Computed values

With HSE, we obtain for Cs substituting for Ba in BaCu2O2 (I41/amd) (1 in 6) a substitution energy of 3.29 eV. With GGA-PBEsol, we obtain for In_Mg in CaMgCu (P21/c, no. 14) (1 out of 8) a substitution energy of -0.66 eV. With GGA-PBEsol, we obtain for O_N (next to 4 Hf and 2 Zr) in Hf3ZrN2 (C2/m, no. 12) (1 out of 12) a substitution energy of -1.43 eV. With r²SCAN, we obtain for Zr substituting for Sc in ScIn (P4/mmm) (1 in 16) a substitution energy of 0.30 eV. Calculations on Zn substituting for Ag in HfZrAg (P4/nmm) (1 in 8) with HSE (remark: doubtful: it includes the strain energy of another functional's geometry) yield a substitution energy of -0.21 eV. Calculations on a vanadium atom occupying a Nb lattice site in Cs5Nb2S4Cl9 (Immm, no. 71) (1 out of 4) with r2SCAN+rVV10 yield a substitution energy of 1.38 eV. Calculations on Sb_Te in tellurium (Te) (Pm-3m, no. 221) (1 out of 64) with r²SCAN (remark: doubtful) yield a substitution energy of -0.11 eV. Calculations on S_As (8-fold site) in CsMg4As3 (P4/mmm, no. 123) (1 out of 12) with GGA-PBEsol yield a substitution energy of -0.03 eV. Calculations on Pt_Ni in LaNiCuGa (R3m, no. 160) (1 out of 8) with PET-OMat-S (machine-learned potential) yield a substitution energy of -0.98 eV. With r2SCAN+SOC, we obtain for Zr_Y in Mg3Y3RhCuZn (P3, no. 143) (1 out of 9) (remark: doubtful: it includes the strain energy of another functional's geometry) a substitution energy of 0.47 eV. With GGA-PBEsol, we obtain for S_O (site 3 of 3) in Y3BiO3 (P-1, no. 2) (1 out of 12) a substitution energy of 2.75 eV. Calculations on Sn substituting for Ta in Ba2CoTaO6 (Fm-3m) (1 in 4) with r²SCAN (remark: doubtful) yield a substitution energy of 6.28 eV. Calculations on Zn_Pt in L1₂-ordered Pt3Ag (1 out of 24) with HSE (remark: doubtful: it includes the strain energy of another functional's geometry) yield a substitution energy of -1.15 eV. With PET-OMAD-S (machine-learned potential), we obtain for In_Sn in ScCuSnSe2Te (Cmcm, no. 63) (1 out of 6) a substitution energy of 0.01 eV. With r²SCAN, we obtain for P substituting for N (next to 6 Nb) in ZrNb3N4 (P-6m2) (1 in 16) a substitution energy of 3.35 eV. Calculations on Ti_V (next to 4 Mo, 4 Pd and 6 V) in V3Mo2Pd (P4/mmm, no. 123) (1 out of 12) with GGA-PBEsol yield a substitution energy of -0.66 eV. With OFR2, we obtain for Sb_S (site 2 of 3) in Zn6S3Se2Te (Cm, no. 8) (1 out of 9) (remark: doubtful: it includes the strain energy of another functional's geometry) a substitution energy of 2.71 eV. With r²SCAN, we obtain for Si substituting for P in BaNi2P2O8 (R-3) (1 in 8) (remark: not the ground state; doubtful: it includes the strain energy of another functional's geometry) a substitution energy of 0.88 eV. Calculations on Zn substituting for Ga in BaGaBO3F2 (P63/m) (1 in 6) with r²SCAN yield a substitution energy of 3.58 eV. Calculations on Lu substituting for Y (next to 1 Pt, 2 S and 3 Se) in Y4PtSe2S (P2/m) (1 in 16) with N12 (remark: doubtful: it includes the strain energy of another functional's geometry) yield a substitution energy of 0.31 eV. Calculations on Cu_Au in ZrAu2Ga (Fm-3m, no. 225) (1 out of 16) with r2SCAN+D3(BJ)+SOC yield a substitution energy of 0.49 eV. Calculations on Cd substituting for In (site 4 of 5) in In5Ga2As7 (Cm) (1 in 15) with PET-OMat-S (machine-learned potential) yield a substitution energy of 0.63 eV. With GGA-PBEsol, we obtain for Co_Ni in Ti3NiS6 (P-31c, no. 163) (1 out of 4) a substitution energy of -0.08 eV. With BEEF-vdW, we obtain for Si_N (site 2 of 2) in B5N4P (Imm2, no. 44) (1 out of 20) (remark: doubtful: it includes the strain energy of another functional's geometry) a substitution energy of 7.17 eV.